a-Al2O3 slab with 7.2 surface OH per nm², reaction C5H10F3OSi* + H* → C5H11F3OSi at a full inhibitor layer of (dimethylamino)dimethyl(3,3,3-trifluoropropyl)silane (bound by SiMe2(C2H4CF3)(NMe2) + H* → SiC5H10F3* + C2H7N; 1.8 per nm²), lateral cell area: 1.11 nm²
functional: transition-state theory on HSE06-D3(BJ)//r2SCAN+rVV10
remark: r2SCAN+rVV10 missed its lab check on layers' densities and losses; one patch of a glass that a learned potential made; the slab has a lower form
Arrhenius parameter E_a for the forward rate constant at 250 °C: 1.23 eV
log10 of the forward rate constant in s⁻¹ at 250 °C: 0.6
log10 of the rate constant of the reverse reaction in s⁻¹ at 250 °C: 13.0
activation energy from the local Arrhenius slope for gaseous product desorption at 250 °C: 1.14 eV
decadic logarithm of the rate constant for release of the gaseous product from the surface in s⁻¹ at 250 °C: 8.6